monoclinic HfO2, Al-for-Hf substitution complexed with a H interstitial by HSE06 -> binding energy (energy cost of separating the pair) for Al_Hf^{0} + H_i^{1+} → (Al_Hf–H_i)^{1+} 0.42 eV, binding energy (energy cost of separating the pair) for Al_Hf^{1-} + H_i^{1+} → (Al_Hf–H_i)^{0} 0.79 eV, binding energy (energy cost of separating the pair) for Al_Hf^{1-} + H_i^{1-} → (Al_Hf–H_i)^{2-} 0.03 eV